Calculated properties

## P at the Σ7 (321)[-111] symmetric tilt grain boundary in fcc Rh, interstitial, 1.23 solute atoms per nm²
r2SCAN results
minimum P-Rh distance: 2.25 Å
P solute Bader net charge: 0.14 e
expansion normal to the boundary relative to the clean boundary: 0.12 Å